Calculated properties

[RPBE//r2SCAN+rVV10] bare amorphous HfO2, etch step *Hf + *OH + HCl(g) → *Hf-Cl + H2O(g) (HCl turning OH into H2O; once the site has reacted with 1 HCl), 1.19 nm² cell (remark: not checked against measurements; a barrierless path may exist; a higher saddle may lie on the way; one patch of a glass that a learned potential made): overall activation barrier including product desorption (maximum energy increase from any state to a subsequent one) = 0.36 eV
[RPBE//r2SCAN+rVV10] Ta(110) whose terrace holds 0.8 Cl atoms per nm², etch step *Ta + *Cl → TaCl(g) (the Ta is an adatom, and takes Cl from the terrace), 1.23 nm² cell (remark: not checked against measurements; a higher saddle may lie on the way; the open-shell product is less sure): overall activation barrier including product desorption (maximum energy increase from any state to a subsequent one) = 5.95 eV
[RPBE//r2SCAN+rVV10] OH-covered wurtzite ZnO(0001) with 5.6 bridging OH groups per nm², reaction OH* + HCOOH → O2CH* + H2O (surface group's replacement), 1.08 nm² cell (remark: not checked against measurements; no saddle was found; the polar slab has an unscreened field; the product isn't quite the equation's): effective energy barrier including the desorption step (largest climb from any state to any later state) = 0.64 eV
[r2SCAN+rVV10 on rescaled rev-vdW-DF2 geometries] oxygen diffusion from below toward the Pd(111) surface, the most weakly bound atom of an adsorbed layer of 5.0 O atoms/nm² (3 per cell), with the others left on the surface, from its most stable site up to 2.15 Å deep to that on the surface (remark: not checked against measurements): energy barrier for the entire pathway, neglecting zero-point vibrational energy = 0.20 eV